First-principles data

Crystal & Case & Theory & Remark & lg of the reactive collision probability at the surface at 250 °C \\
\hline
bare TiN(100) & reaction Ru(EtCp)2 → C14H17Ru* + H* (by C-H scission, on the surface's metal atoms; Ru(EtCp)2 = bis(ethylcyclopentadienyl)ruthenium) at a full inhibitor layer of 2,2,6,6-tetramethyl-3,5-heptanedione (enol) (bound by Hthd → C11H19O2* + ½ H2; 1.7 per nm²), less one molecule per cell,, 1.78 nm² cell, gas at 10 Pa & transition-state theory on rev-vdW-DF2//r2SCAN+rVV10 & not checked against measurements; a higher saddle may lie on the way; no saddle was found; the products lie above the transition state; with estimated vibrations & -4.7 \\